Calculations on the initial uptake of tricarbonyl(trimethylenemethane)ruthenium after the inhibitor (dimethylamino)trimethylsilane (100 Pa; a layer with a one-molecule gap in each cell wherever it stays) on clean Ru(0001) vs. amorphous SiO2 with 4.1 OH/nm² (p_precursor = 10 Pa) with transition-state theory on optB88-vdW//r2SCAN+rVV10 (no better than guessing on published processes) (remark: r2SCAN+rVV10 missed its lab check on sticking probabilities; first steps on ideal surfaces, not a film's selectivity; one patch of a glass that a learned potential made; the reference surface relaxed to a lower form; the slab has a lower form; this approach missed its lab check on selectivity; uptake on Ru(0001) may be too high; uptake on SiO2 is rough) yield a log10 of the uptake rate ratio of Ru(0001) to SiO2 at 150 °C of 15.8.